## heavily doped InAs (F-43m) with 3.12% substitution of As by Ge ([Ge] = 5.6×10²⁰ cm⁻³), ordered neutral dopants, lattice constants fixed at pristine r2SCAN+rVV10 values
r2SCAN results
remark: the same calculation in HSE06 missed its lab check
change from spin-orbit coupling in the optical effective mass (undoped host with as many holes in rigid bands): 24 %

## Si3Ge (P-4m2) with As on 4.17% of the Si sites (1.5×10²¹ cm⁻³), ordered alloy, periodic array of neutral dopants, site beside 2 Si and 2 Ge, at the undoped r2SCAN lattice, site symmetry mm2
r2SCAN results
remark: the same calculation in HSE06 missed its lab check; another form is close in energy, and other methods may prefer it
change from spin-orbit coupling in the optical effective mass (undoped host with as many electrons in rigid bands): 0.0 %

## W-doped β-Ga₂O₃ (C2/m, 2.5% of Ga sites substituted, 9.5×10²⁰ cm⁻³), periodic array of neutral dopants, site beside 6 O, at the undoped r2SCAN lattice
r2SCAN results
remark: the same calculation in HSE06 missed its lab check; dopant states pin the Fermi level, so the carrier count is an estimate
change from spin-orbit coupling in the optical effective mass (undoped host with as many electrons in rigid bands): 0.0 %

## Sb-doped 3C-SiC (F-43m) with 3.12% of the C sites substituted (1.5×10²¹ cm⁻³), regularly spaced neutral dopants, constrained to the pristine r2SCAN cell
r2SCAN results
remark: the same calculation in HSE06 missed its lab check
change from spin-orbit coupling in the optical effective mass (undoped host with as many electrons in rigid bands): 0.0 %